Computed values

Compound; Space group; Case; Theory; Remark; Result
Pb2Zr7O16 (lead zirconium oxide); R-3; -; PBEsol; -; formation energy -3.17 eV per atom
BaSrZr2O6 (barium strontium zirconium oxide); Pmm2; under biaxial strain of +1.5% in the (001) plane, other dimensions fixed; PBE; -; calculated Eg 3.13 eV
Fe-Pt-Pd compound FePtPd; Imm2; -; PBE+rVV10L; doubtful: it includes the strain energy of another functional's geometry; formation energy -0.15 eV per atom
YLuSe2F2; R-3m; -0.8% biaxial strain in the (0001) plane; HSE06@PBE; -; calculated direct band gap 3.721 eV